V2RuAg (P4/nmm, tetragonal) by r2SCAN -> volume 14.7 Å^3/atom
Sm2MoMn3Si4 (P-4m2, tetragonal) by r2SCAN (remark: 4f moments left out) -> maximum local magnetic moment 3.48 Bohr magnetons, saturation magnetization 0.12 T, unsigned degree of spin polarisation at E_F 11 %, energetic preference for ferromagnetism over the lowest-lying alternative ordering -84 meV per magnetic atom